When Cl2Cs2I4Pt [C2/m] is calculated with HSE06, the theoretical E_g is 1.28 eV.